formula  symmetry  system  method  average distance between the defect Mg atom and 3 neighboring C atoms [Å]
4H-silicon carbide  P6_3mc, no. 186  defect pair of magnesium at the silicon position and chlorine at the carbon position, 4H polytype, 0 charge state, C1 symmetry  HSE06 at r2SCAN's lattice  2.021